BiSc3S2Te4 (R3m) / TASK / me* 0.96 m0
GaAl₂P₂Sb (I-4m2, tetragonal) / PBEsol / me* 0.36 m0
BaTiAs₂S₈ (P-3, trigonal) / GLLB-SC / me* 1.29 m0
MgVI₄ (magnesium vanadium iodide) (R-3m, rhombohedral) / HSE06+D3(BJ) / me* 0.61 m0
Zr₂Ir₂BiSb (zirconium iridium bismuth antimonide) (P-4m2, tetragonal) / SCAN+rVV10 / me* 0.17 m0
Cs₅HBrF₃ (Cm, monoclinic) / PBEsol / me* 0.86 m0
Fr₂NbSeCl₅ (I4mm, tetragonal) / PBEsol / me* 1.97 m0
lead indium tantalate (P4/mmm, tetragonal) / r2SCAN (remark: doubtful) / me* 0.48 m0
In₃Ga₂As₄P (Cm, monoclinic) / HSEsol / me* 0.05 m0
sodium tetrathiotantalate (P-43m, cubic) / PBEsol (remark: doubtful) / me* 2.24 m0
MgSnSeO₆ (P312, trigonal) / v2-sregTM / me* 0.34 m0
Al3SbAs2 (I-4m2) / PBEsol (remark: doubtful) / me* 0.33 m0